According to DFT-r2SCAN, Y8Ge5Sn (I-4) has a D(E) averaged from about 0.4 eV below to about 0.4 eV above E_F of 0.391 states/eV per atom.